Calculated properties

We ran TM on a (110) slab of Ti2CrZn [P4/mmm] (10.8 Å thick) and found that its D(E) averaged from about 0.2 eV below to about 0.2 eV above E_F is 1.267 states/eV per atom.
We ran OFR2 on Ba3Mg2 [P4/mmm] and found that its D(E) averaged from about 0.2 eV below to about 0.2 eV above E_F is 1.068 states/eV per atom.